First-principles data

[r2SCAN] BaTa2As2 (I4/mmm): mean Bader basin volume (Ba) = 26.1 Å³, mean Bader basin volume (Ta) = 18.0 Å³, mean Bader basin volume (As) = 27.4 Å³
[r2SCAN+rVV10] PbLaAgTe3 (P21/m): mean Bader basin volume (Ag) = 21.1 Å³, mean Bader basin volume (Pb) = 26.4 Å³, mean Bader basin volume (La) = 23.9 Å³, mean Bader basin volume (Te) = 40.9 Å³
[r2SCAN+U] Na5PuO5 (C2/m): mean Bader basin volume (Na) = 8.9 Å³, mean Bader basin volume (Pu) = 15.2 Å³, mean Bader basin volume (O) = 18.3 Å³
[r2SCAN] Yb2Zn(SO4)2(TeO3)2 (P-1): mean Bader basin volume (Yb) = 12.2 Å³, mean Bader basin volume (Zn) = 8.5 Å³, mean Bader basin volume (Te) = 20.6 Å³, mean Bader basin volume (S) = 3.5 Å³, mean Bader basin volume (O) = 15.5 Å³
[r2SCAN+rVV10] KLa5Te8 (I-4): mean Bader basin volume (K) = 19.2 Å³, mean Bader basin volume (La) = 23.3 Å³, mean Bader basin volume (Te) = 40.6 Å³
[r2SCAN] LiAc2PdO6 (P21/c): mean Bader basin volume (Li) = 2.7 Å³, mean Bader basin volume (Pd) = 9.8 Å³, mean Bader basin volume (Ac) = 20.0 Å³, mean Bader basin volume (O) = 12.2 Å³
[r2SCAN+U] Ba2VO4 (Pnma): mean Bader basin volume (Ba) = 24.0 Å³, mean Bader basin volume (V) = 8.3 Å³, mean Bader basin volume (O) = 15.9 Å³
[r2SCAN+U] RbFeCr2O8 (Pnma): mean Bader basin volume (Rb) = 25.8 Å³, mean Bader basin volume (Fe) = 7.4 Å³, mean Bader basin volume (Cr) = 7.2 Å³, mean Bader basin volume (O) = 15.9 Å³
[r2SCAN+rVV10] C6H9N3S (P-1): mean Bader basin volume (C) = 9.4 Å³, mean Bader basin volume (H) = 5.5 Å³, mean Bader basin volume (N) = 13.2 Å³, mean Bader basin volume (S) = 29.9 Å³
[r2SCAN+U] FeCrO4F (C2/c): mean Bader basin volume (Fe) = 7.4 Å³, mean Bader basin volume (Cr) = 7.1 Å³, mean Bader basin volume (O) = 15.8 Å³, mean Bader basin volume (F) = 14.7 Å³
[r2SCAN] Hf2CoZn (P4/mmm): mean Bader basin volume (Hf) = 15.3 Å³, mean Bader basin volume (Co) = 18.8 Å³, mean Bader basin volume (Zn) = 18.1 Å³
[r2SCAN] Na4Ce3MnS8 (R-3m): mean Bader basin volume (Na) = 9.5 Å³, mean Bader basin volume (Ce) = 19.3 Å³, mean Bader basin volume (Mn) = 12.9 Å³, mean Bader basin volume (S) = 33.0 Å³
[r2SCAN] TaV2Al4 (I4/mmm): mean Bader basin volume (Ta) = 20.2 Å³, mean Bader basin volume (V) = 13.0 Å³, mean Bader basin volume (Al) = 15.1 Å³
[r2SCAN] LaPd2Al2 (P4/nmm): mean Bader basin volume (La) = 22.1 Å³, mean Bader basin volume (Pd) = 28.1 Å³, mean Bader basin volume (Al) = 10.1 Å³
[r2SCAN] SrAgAuSn2 (I-4m2): mean Bader basin volume (Sr) = 20.9 Å³, mean Bader basin volume (Ag) = 23.3 Å³, mean Bader basin volume (Au) = 28.1 Å³, mean Bader basin volume (Sn) = 27.6 Å³
[r2SCAN+U] Cs2NaUCl6 (Fm-3m): mean Bader basin volume (Cs) = 41.3 Å³, mean Bader basin volume (Na) = 8.8 Å³, mean Bader basin volume (U) = 21.2 Å³, mean Bader basin volume (Cl) = 36.0 Å³